DFT results

Compound & Symmetry & Case & Functional & Remark & Result \\
\hline
tetragonal CaTa$_2$O$_6$ (calcium metatantalate) & P4$_2$/mnm & - & WC & - & calculated smallest direct gap 2.578 eV \\
spinel magnesium indium selenide & - & - & PBE+D3(BJ) & doubtful & mean electronic relative permittivity 7.841; long-wavelength refractive index (mean over directions) 2.800 \\
rhombohedral ScInGa$_2$O$_6$ (scandium indium gallium oxide) & R3 & - & GGA-PBEsol & - & lowest optical phonon at the zone centre (negative if imaginary) 149.5 cm⁻¹; mean electronic relative permittivity 4.676; long-wavelength refractive index (mean over directions) 2.163; birefringence (extraordinary less ordinary index) -0.060 \\
FeI$_2$ (iron diiodide) & - & isolated sheet & GGA-PBEsol & - & lattice constant a 3.914 Å; mean distance to the nearest neighbour 2.775 Å; height between the outermost atoms 3.220 Å \\